{"compound": "gaseous MnCp(CO)(PH3)", "system": "name: carbonyl(cyclopentadienyl)(phosphine)manganese", "method": "ωB97M-V//ωB97X-D3(BJ)", "weight of Mn-centered 3d orbitals in the relaxed anion's excess-electron orbital [%]": 65, "weight of C-centered 2p orbitals in the relaxed anion's excess-electron orbital [%]": 12, "weight of H-centered 1s orbitals in the relaxed anion's excess-electron orbital [%]": 10, "weight of P-centered 3p orbitals in the relaxed anion's excess-electron orbital [%]": 6, "fraction of the relaxed anion's excess-electron orbital outside the occupied free-atom shells [%]": 5, "r_rms of the extra electron's orbital in the relaxed anion [Å]": 1.6}